DFT results

transition-state theory with Eckart tunneling on r2SCAN-D4//ωB97X-D3(BJ) gives the bimolecular oxidative-addition reaction between MoCl4(g) and Cl2(g) producing MoCl6(g) (remark: the same calculation in ωB97M-V missed its lab check on rates; needs a change of spin, so may be far slower; may be far slower at low pressure; a path in another spin may be far faster) a triplet-channel log₁₀[k∞(100 °C)/(cm³ molecule⁻¹ s⁻¹)] of -18.2, a triplet-channel log₁₀[k∞(200 °C)/(cm³ molecule⁻¹ s⁻¹)] of -17.2, a triplet-channel log₁₀[k∞(300 °C)/(cm³ molecule⁻¹ s⁻¹)] of -16.4 and a triplet-channel log₁₀[k∞(400 °C)/(cm³ molecule⁻¹ s⁻¹)] of -15.9.
transition-state theory with Eckart tunneling on PBE0-D3(BJ)//ωB97X-D3(BJ) predicts that the protolytic elimination of CH4 from SiH(CH3)3 + HBr to form SiHBr(CH3)2 in the gas phase (remark: the same calculation in ωB97M-V missed its lab check on rates) has a log10 of the high-pressure-limit rate constant (cm³ molecule⁻¹ s⁻¹) at 100 °C of -30.7, a log10 of the high-pressure-limit rate constant (cm³ molecule⁻¹ s⁻¹) at 200 °C of -26.9, a log10 of the high-pressure-limit rate constant (cm³ molecule⁻¹ s⁻¹) at 300 °C of -24.5 and a log10 of the high-pressure-limit rate constant (cm³ molecule⁻¹ s⁻¹) at 400 °C of -22.7.
transition-state theory with Eckart tunneling on r2SCAN-D4//ωB97X-D3(BJ) predicts that the gas-phase abstraction step [Cu(dmap)2] + CH3 → [Cu(CH3N(CH3)CH2C(CH3)O)(dmap)] + CH4 (dmap: 1-dimethylamino-2-propoxide) (remark: not checked against measurements; spin-contaminated) has a log10 of the high-pressure-limit rate constant (cm³ molecule⁻¹ s⁻¹) at 100 °C of -14.0, a log10 of the high-pressure-limit rate constant (cm³ molecule⁻¹ s⁻¹) at 200 °C of -13.9, a log10 of the high-pressure-limit rate constant (cm³ molecule⁻¹ s⁻¹) at 300 °C of -13.7 and a log10 of the high-pressure-limit rate constant (cm³ molecule⁻¹ s⁻¹) at 400 °C of -13.6.
transition-state theory with Eckart tunneling on r2SCAN-D4//ωB97X-D3(BJ) gives the gas-phase ligand exchange MoO2Cl2 + Ga(CH3)3 → MoO2(CH3)Cl + Ga(CH3)2Cl (remark: not checked against measurements; overstated, as the saddle lies below the reactants) a log10 of the high-pressure-limit rate constant (cm³ molecule⁻¹ s⁻¹) at 100 °C of -14.5, a log10 of the high-pressure-limit rate constant (cm³ molecule⁻¹ s⁻¹) at 200 °C of -14.6, a log10 of the high-pressure-limit rate constant (cm³ molecule⁻¹ s⁻¹) at 300 °C of -14.7 and a log10 of the high-pressure-limit rate constant (cm³ molecule⁻¹ s⁻¹) at 400 °C of -14.7.
transition-state theory with Eckart tunneling on r2SCAN-D4//ωB97X-D3(BJ) predicts that the gas-phase protolysis Rh(C2H4)2(acac) + N2H4 → Rh(NH2NH)(C2H4)2 + Hacac (Hacac: acetylacetone (enol), acac: acetylacetonate) (remark: the same calculation in ωB97M-V missed its lab check on rates; a lower saddle may exist; another path may be far faster) has a log10 of the high-pressure-limit rate constant (cm³ molecule⁻¹ s⁻¹) at 100 °C of -25.9, a log10 of the high-pressure-limit rate constant (cm³ molecule⁻¹ s⁻¹) at 200 °C of -23.4, a log10 of the high-pressure-limit rate constant (cm³ molecule⁻¹ s⁻¹) at 300 °C of -21.8 and a log10 of the high-pressure-limit rate constant (cm³ molecule⁻¹ s⁻¹) at 400 °C of -20.6.
transition-state theory with Eckart tunneling on r2SCAN-D4//ωB97X-D3(BJ) gives the bimolecular gas-phase abstraction step CF3 + AlH(CH3)2 → CHF3 + AlH(CH2)(CH3) a log10 of the high-pressure-limit rate constant (cm³ molecule⁻¹ s⁻¹) at 100 °C of -16.3, a log10 of the high-pressure-limit rate constant (cm³ molecule⁻¹ s⁻¹) at 200 °C of -15.9, a log10 of the high-pressure-limit rate constant (cm³ molecule⁻¹ s⁻¹) at 300 °C of -15.6 and a log10 of the high-pressure-limit rate constant (cm³ molecule⁻¹ s⁻¹) at 400 °C of -15.4.
transition-state theory with Eckart tunneling on PBE0-D3(BJ)//ωB97X-D3(BJ) predicts that the protolytic elimination of HI from TaI5 + CH3SH to form Ta(CH3S)I4 in the gas phase (remark: the same calculation in ωB97M-V missed its lab check on rates) has a log10 of the high-pressure-limit rate constant (cm³ molecule⁻¹ s⁻¹) at 100 °C of -15.9, a log10 of the high-pressure-limit rate constant (cm³ molecule⁻¹ s⁻¹) at 200 °C of -15.6, a log10 of the high-pressure-limit rate constant (cm³ molecule⁻¹ s⁻¹) at 300 °C of -15.4 and a log10 of the high-pressure-limit rate constant (cm³ molecule⁻¹ s⁻¹) at 400 °C of -15.2.
transition-state theory with Eckart tunneling on r2SCAN-D4//ωB97X-D3(BJ) predicts that the protolytic elimination of HCl from Sn(OH)Cl3 + H2O to form Sn(OH)2Cl2 in the gas phase (remark: the same calculation in ωB97M-V missed its lab check on rates) has a log10 of the high-pressure-limit rate constant (cm³ molecule⁻¹ s⁻¹) at 100 °C of -19.1, a log10 of the high-pressure-limit rate constant (cm³ molecule⁻¹ s⁻¹) at 200 °C of -18.0, a log10 of the high-pressure-limit rate constant (cm³ molecule⁻¹ s⁻¹) at 300 °C of -17.2 and a log10 of the high-pressure-limit rate constant (cm³ molecule⁻¹ s⁻¹) at 400 °C of -16.7.